Simulation summary

Crystal  Space group  Method  Result
Sr2SiSe4  Pnma  r2SCAN+rVV10  mean net atomic charge of Sr from Bader analysis 1.54 e; mean net atomic charge of Si from Bader analysis 2.27 e; mean net atomic charge of Se from Bader analysis -1.34 e
La5Ir2  C2/c  r²SCAN  mean net atomic charge of La from Bader analysis 0.92 e; mean net atomic charge of Ir from Bader analysis -2.30 e
SrAgAs  P63/mmc  r²SCAN  mean net atomic charge of Sr from Bader analysis 1.45 e; mean net atomic charge of Ag from Bader analysis -0.26 e; mean net atomic charge of As from Bader analysis -1.19 e
La2Ni5Zn2  R-3m  r²SCAN  mean net atomic charge of La from Bader analysis 1.26 e; mean net atomic charge of Ni from Bader analysis -0.44 e; mean net atomic charge of Zn from Bader analysis -0.16 e
K2SeO4  Fddd  r²SCAN  mean net atomic charge of K from Bader analysis 0.88 e; mean net atomic charge of Se from Bader analysis 2.95 e; mean net atomic charge of O from Bader analysis -1.18 e
ScPdAl  P-62m  r²SCAN  mean net atomic charge of Sc from Bader analysis 1.58 e; mean net atomic charge of Pd from Bader analysis -2.44 e; mean net atomic charge of Al from Bader analysis 0.85 e
La2Al2Ge2C  C2/m  r²SCAN  mean net atomic charge of La from Bader analysis 1.59 e; mean net atomic charge of Al from Bader analysis 1.90 e; mean net atomic charge of Ge from Bader analysis -2.22 e; mean net atomic charge of C from Bader analysis -2.56 e
CrZrVO6  P42nm  r2SCAN+U  mean net atomic charge of Cr from Bader analysis 1.94 e; mean net atomic charge of Zr from Bader analysis 2.69 e; mean net atomic charge of V from Bader analysis 2.41 e; mean net atomic charge of O from Bader analysis -1.17 e